Simulation summary

ZrNbN2 [Imma] by GGA-PBEsol → energy of formation -1.59 eV/atom
CoCuAl₃ [P3m1, No. 156], (112̄0)-plane biaxial strain: +2%, cell clamped out of plane by GGA-PBEsol → mean distance to the nearest neighbour 2.442 Å, shortest distance from Al to its first shell of neighbours 2.390 Å, longest distance from Al to its first shell of neighbours 3.144 Å
AlZrN₂ [P3̄m1, No. 164] by GGA-PBE (remark: doubtful: it includes the strain energy of another functional's geometry) → energy of formation -1.13 eV/atom
W₂SeTe₃ [P3m1, No. 156] by HSE06@PBE → calculated smallest direct gap 1.292 eV
MgZn4O5 [Cm], +2% biaxial strain in the (100) plane, other dimensions held by rigid-ion Morse (force field) → energy relative to the unstrained cell 9.039 meV/atom, mean in-plane stress, positive in tension 5.890 GPa
MgCl2 [Pnnm] by vdW-DF-C09 (remark: without LO-TO splitting) → top optical phonon 333 cm-1
Al₆PAs₃Sb₂ [Cm, No. 8] by PET-OMAD-S (machine-learned potential) → lowest optical phonon at the zone centre (negative if imaginary) 51.88 cm⁻¹
Sc₂AlGa₃N₆ [Cm, No. 8] by GGA-PBE → mean distance from the Al site to its 5 nearest neighbours 2.071 Å